Computed values

the bond scission of adsorbed BH₂ that gives BH* and H* on ruthenium (101̄1) was studied in rev-vdW-DF2, where its B–H distance in the transition state, breaking bond equals 1.75 Å, its ν_imag of the transition state (magnitude, slab frozen) equals 506 cm^-1, its net Bader charge of the adsorbate at the transition state equals -0.25 e and its zero-point energy correction to the forward activation energy equals -0.02 eV.